DFT results

* oxygen vacancy near the a-HfO2/a-InGaZn4O7 interface, site in the amorphous InGaZn4O7 film, 6.7 Å off interface 1, bonds to 2 gallium and 1 zinc: DFT (r2SCAN) (remark: one site in one model; shallow levels aren't counted; a lower structure may be missing) thermodynamically stable charge state for all Fermi levels in the gap of amorphous InGaZn4O7 2 e
* Al_Zn + H near the interface of amorphous Al2O3 on amorphous InGaZn4O7, at a depth of 0.1 Å in amorphous InGaZn4O7 from interface 1: HISS (remark: one site in one model; shallow levels aren't counted; the passivant doesn't stay bonded at the defect; its depth differs with its charge) thermodynamically stable charge state for all Fermi levels in the gap of amorphous InGaZn4O7 2 e